First-principles data

DFT (LDA) predicts that Zn+Mo co-substituted ZrO2 with the tetragonal P42/nmc structure (cation-site fractions: 3.12% Zn, 3.12% Mo) (stress-free, one quasi-random Zr30ZnMoO64 cell) (remark: not checked against measurements) has a computed band gap (counting any defect levels) of 2.23 eV. HSE06 on r2SCAN+rVV10 geometries gives HfO2 with the monoclinic P21/c structure and dual cation substitution by Y (12.5%) and Nb (12.5%) (stress-free, one quasi-random Hf24Y4Nb4O64 cell) (remark: not checked against measurements) a computed band gap (counting any defect levels) of 4.34 eV. DD-PBE0 on r2SCAN+rVV10 geometries predicts that HfO4Sr2 (space group P42/ncm) has a computed band gap of 6.12 eV. DFT (LDA) predicts that Lu-doped wurtzite Al0.67Sc0.33N with Lu on 12.5% of cation sites (stress-free, one quasi-random Al26Sc16Lu6N48 cell) (remark: the same calculation in HSE06 missed its lab check) has a computed band gap (counting any defect levels) of 2.74 eV. HSE06 on r2SCAN+rVV10 geometries predicts that RP Sr5Ti4O13 ((001) film at +3% biaxial strain, space group Cmc21) (remark: not checked against measurements) has a computed band gap of 3.79 eV. HSE06 on r2SCAN+rVV10 geometries predicts that wurtzite AlN doped with Zr (6.25% of cation sites), charge-compensated by cation vacancies (2.08% of cation sites) (stress-free, one quasi-random Al44Zr3N48 cell, lowest unconstrained path found for polarization reversal in 48 formula units) has a computed band gap (at the transition state) of 3.48 eV. HSE06 on r2SCAN+rVV10 geometries predicts that a (100) TiO2/GeO2 SL (anatase) (1 and 1 cation planes in turn, stress-free, space group P21/m) (remark: not checked against measurements) has a computed band gap of 3.79 eV. r2SCAN+rVV10//rev-vdW-DF2 gives MoOCl3 (space group P21/c) (remark: has imaginary modes; open d shells are described poorly without a U; on a k-mesh that can miss the band edges) a computed band gap of 1.56 eV. DFT (LDA) predicts that Al0.67Sc0.33N, layered hexagonal, buckling suppressed by constraint, Y dopant on 2.08% of cation sites (stress-free, one quasi-random Al31Sc16YN48 cell) (remark: the same calculation in HSE06 missed its lab check) has a computed band gap (counting any defect levels) of 1.31 eV. DFT-PBEsol predicts that wurtzite Al0.75Sc0.25N doped with Zr (6.25% of cation sites), charge-compensated by cation vacancies (2.08% of cation sites) ((0001) film at -2% biaxial strain, one quasi-random Al32Sc12Zr3N48 cell) (remark: the same calculation in HSE06 missed its lab check) has a computed band gap (counting any defect levels) of 2.39 eV. DFT-PBEsol gives sphalerite-structure GaN:(Mg,Nb) with 33.3 at.% Mg and 16.7 at.% Nb relative to all cations (stress-free, one quasi-random Ga24Mg16Nb8N48 cell) (remark: the same calculation in HSE06 missed its lab check) a computed band gap (counting any defect levels) of 0.72 eV. HSE06 on r2SCAN+rVV10 geometries gives ZnO, layered hexagonal, buckling suppressed by constraint, Mg dopant on 33.3% of cation sites (stress-free, one quasi-random Zn32Mg16O48 cell) (remark: this method missed its lab check) a computed band gap (counting any defect levels) of 3.16 eV. HSE06 on r2SCAN+rVV10 geometries gives Y-doped, O-deficient tetragonal HfO2 (P42/nmc) with Y on 6.25% of cation sites and compensating vacancies on 1.56% of O sites (clamped to the polar phase's (111) plane at -1% biaxial strain, in its own lowest orientation, one quasi-random Hf30Y2O63 cell) (remark: not checked against measurements; the tetragonal cell is distorted, and is tetragonal only on average) a computed band gap (counting any defect levels) of 6.16 eV. DD-PBE0 on r2SCAN+rVV10 geometries gives rutile-phase TiO2 containing 1 Al in place of Ti and 1 F in place of O per 8 formula units (lowest arrangement found, (101) film clamped to the lattice of RuO2, space group P1) (remark: not checked against measurements; for one orientation of the dopants) a computed band gap of 3.47 eV. DFT-PBEsol gives Be-doped wurtzite ZnO with Be on 8.33% of cation sites (stress-free, one quasi-random Zn44Be4O48 cell) (remark: the same calculation in HSE06 missed its lab check) a computed band gap (counting any defect levels) of 0.97 eV. r2SCAN+rVV10 gives a 180° wall with an (110) wall plane in the polar o-phase (Pca2_1) of Hf0.5Zr0.5O2 (with the tetragonal pattern reversed and the polar layers shifted by half a cell, cations ordered in planes that alternate along c) (remark: not checked against measurements) a computed band gap (of a single domain, on the supercell's k-mesh) of 4.52 eV, a computed band gap (with the walls, on the supercell's k-mesh) of 4.01 eV, a valence band edge relative to a single domain's of 0.26 eV and a conduction band edge relative to a single domain's of -0.25 eV.